Q: What does r2SCAN+rVV10 give for a surface Ti atom (bonded to 5 N, and to Cl of the adsorbate; level with the adsorbate-free surface's top heavy atom; one of 4 alike) beside intact adsorbed SnCl4 on clean TiN(100) slab (surface coverage 0.86 nm⁻²)?
A: The smallest bond length d(Ti–N) is 2.10 Å, the largest bond length d(Ti–N) is 2.13 Å and the interatomic distance of the Ti-Cl bond (substrate to adsorbate) is 2.51 Å.